AsGa4N2P in P3m1, neutral point defect V_N (site 2 of 2), 32 atoms/cell
functional: PBE
near-Fermi-level density of states (DOS, window half-width ≈ 0.4 eV): 0.134 states/eV per atom

BiCa2InSr2 in Pmm2
functional: r²SCAN
near-Fermi-level density of states (DOS, window half-width ≈ 0.4 eV): 0.609 states/eV per atom
ΔE_mix vs. P4mm Ca4InBi and P4mm Sr4InBi: 0.136 meV atom⁻¹

Ta2NbSi6 in C222
functional: PBE
near-Fermi-level density of states (DOS, window half-width ≈ 0.4 eV): 0.308 states/eV per atom

FeNi2 in I4/mmm, Cr substituting for Fe, 1 in 9
functional: PBEsol
remark: doubtful
near-Fermi-level density of states (DOS, window half-width ≈ 0.4 eV): 1.033 states/eV per atom
spin polarization P close to the Fermi level: -35.49 %
M_tot per cell: 26.81 μ_B
maximum atom-resolved spin moment: 2.476 μ_B

Co3Fe2Pt in Pmm2
functional: r²SCAN
near-Fermi-level density of states (DOS, window half-width ≈ 0.4 eV): 0.814 states/eV per atom
spin polarization P close to the Fermi level: -67.30 %
maximum atom-resolved spin moment: 3.004 μ_B

TiTaCo6 in P4/mmm
functional: r²SCAN
near-Fermi-level density of states (DOS, window half-width ≈ 0.4 eV): 0.936 states/eV per atom

AgCd in R-3m
functional: PBEsol
near-Fermi-level density of states (DOS, window half-width ≈ 0.4 eV): 0.251 states/eV per atom
unscreened plasma energy averaged over polarisation directions: 9.188 eV
ħω_p,ab: 9.171 eV
c-axis Drude plasma frequency: 9.223 eV
orientation-averaged ρλ product: 8.926 10⁻¹⁶ Ω m²
ρ0λ within the basal plane: 8.952 10⁻¹⁶ Ω m²

CN2Ti3 in Immm, neutral point defect N_C, 30 atoms/cell
functional: WC
near-Fermi-level density of states (DOS, window half-width ≈ 0.4 eV): 0.346 states/eV per atom